First-principles data

## rhombohedral AlGeTe3 (space group R-3, #148), temperature: 300, doping: 19
a constant relaxation time in r²SCAN with spin-orbit coupling results
CRTA Seebeck coefficient α at room temperature for 10¹⁹ cm⁻³ electron doping: -330 μV/K
p-type Seebeck coefficient S (10¹⁹ cm⁻³, 300 K, CRTA): 272 μV/K

## defect chalcopyrite zinc thiogallate (space group I-4, #82), temperature: 300, doping: 19
a constant relaxation time in r²SCAN results
CRTA Seebeck coefficient α at room temperature for 10¹⁹ cm⁻³ electron doping: -137 μV/K
p-type Seebeck coefficient S (10¹⁹ cm⁻³, 300 K, CRTA): 465 μV/K

## rhombohedral LuHI2 (space group R3m, #160), temperature: 300, doping: 19
a constant relaxation time in r²SCAN with spin-orbit coupling results
CRTA Seebeck coefficient α at room temperature for 10¹⁹ cm⁻³ electron doping: -430 μV/K
p-type Seebeck coefficient S (10¹⁹ cm⁻³, 300 K, CRTA): 327 μV/K

## In3AsTe3 (space group R3m), temperature: 300, bands: hse06, doping: 19
Boltzmann transport at a constant relaxation time (r²SCAN's bands fitted to HSE06's, with spin-orbit coupling) results
CRTA Seebeck coefficient α at room temperature for 10¹⁹ cm⁻³ electron doping: -104 μV/K
transport effective mass at an electron density of 10¹⁹ cm⁻³ and 300 K: 0.18 m₀
n-type complexity factor N_v*K* at room temperature and n = 10¹⁹ cm⁻³: 0.9
maximum n-type power factor at room temperature (τ = 10 fs): 1.7 μW/(cm K²)
(S²σ)_max for electron doping along the highest-PF axis (CRTA, τ = 10 fs, T = 300 K): 2.1 μW/(cm K²)
thermoelectric power factor (PF) anisotropy ratio, best/worst axis, with electron doping optimized for the best axis (T = 300 K): 1.4

## monoclinic Zr2Se3S3 (space group Pm, #6), temperature: 300, bands: hse06, doping: 19
Boltzmann transport at a constant relaxation time (r²SCAN's bands fitted to HSE06's, without spin-orbit coupling) results
CRTA Seebeck coefficient α at room temperature for 10¹⁹ cm⁻³ electron doping: -350 μV/K
transport effective mass at an electron density of 10¹⁹ cm⁻³ and 300 K: 0.56 m₀
n-type complexity factor N_v*K* at room temperature and n = 10¹⁹ cm⁻³: 4.4
maximum n-type power factor at room temperature (τ = 10 fs): 14.5 μW/(cm K²)
(S²σ)_max for electron doping along the highest-PF axis (CRTA, τ = 10 fs, T = 300 K): 25.5 μW/(cm K²)
thermoelectric power factor (PF) anisotropy ratio, best/worst axis, with electron doping optimized for the best axis (T = 300 K): 23.9